Computed values

crystal	space group	system	method	result
Zn2Ga2O5	R3m	-	DFT-PBEsol	lowest ω_opt(Γ) (< 0 if imaginary) 63.66 1/cm
MgZn4O5	I4/mmm	-0.75% biaxial strain in the (100) plane	DFT-PBEsol	lowest ω_opt(Γ) (< 0 if imaginary) 95.11 1/cm; κl,avg (300 K) 10.45 W m⁻¹ K⁻¹; in-plane (⊥ c) lattice thermal conductivity at 300 K 11.06 W m⁻¹ K⁻¹; lattice thermal conductivity (κxx + κyy + κzz)/3 at 300 K with one isotope per element 10.56 W m⁻¹ K⁻¹
Mg7Zn	Fm-3m	-	DFT-PBEsol	lowest ω_opt(Γ) (< 0 if imaginary) 77.02 1/cm; λ 0.373; mean free path le of conduction electrons at 300 K 15.39 nm
Ba2GeZn	No. 225	same cell size and shape as Ba2ZnSn	DFT-HSE06	lowest ω_opt(Γ) (< 0 if imaginary) 53.62 1/cm
Al2AsIn2PSb2	No. 5	same cell size and shape as Ga2Al2PSb2As	DFT-HSE06	lowest ω_opt(Γ) (< 0 if imaginary) 49.70 1/cm
FePV	No. 194	-	DFT-HSE06	lowest ω_opt(Γ) (< 0 if imaginary) -118.5 1/cm
AgCd2Sc	No. 225	+0.8% (111) biaxial strain	HSEsol	lowest ω_opt(Γ) (< 0 if imaginary) 104.3 1/cm
Li3SbTe4	No. 121	-	r2SCAN+D3(BJ)-ATM	lowest ω_opt(Γ) (< 0 if imaginary) 30.54 1/cm
Cd3S2Te2Zn	No. 42	-	DFT-PBEsol	lowest ω_opt(Γ) (< 0 if imaginary) 44.35 1/cm
PdSn2	Fm-3m	-	vdW-DF2	lowest ω_opt(Γ) (< 0 if imaginary) 92.85 1/cm
metacinnabar (HgS)	-	+1% axial strain along [001] at fixed cross-section	BLYP	lowest ω_opt(Γ) (< 0 if imaginary) 129.7 1/cm
Cd4S2Se3Zn	No. 160	+1% (0001) biaxial strain	PET-OMAD-S (machine-learned potential)	lowest ω_opt(Γ) (< 0 if imaginary) 25.13 1/cm
GaInLi2Se4	No. 82	uniaxial [001] strain of +2%	DFT-PBEsol	lowest ω_opt(Γ) (< 0 if imaginary) 61.25 1/cm; relative permittivity εr (electronic contribution, averaged over directions) 6.069; static refractive index n(0) averaged over directions 2.464; birefringence Δn (ne − no) 0.105
InGaAl4P2As4	Cm	+3% biaxial strain in the (100) plane, other dimensions held	DFT-PBEsol	lowest ω_opt(Γ) (< 0 if imaginary) 68.16 1/cm
S2Sb2Se	No. 166	-1.5% (0001) biaxial strain	HSE06+D3	lowest ω_opt(Γ) (< 0 if imaginary) 56.73 1/cm
AlIr2Zn	No. 123	-	SevenNet-0 (machine-learned potential)	lowest ω_opt(Γ) (< 0 if imaginary) 77.59 1/cm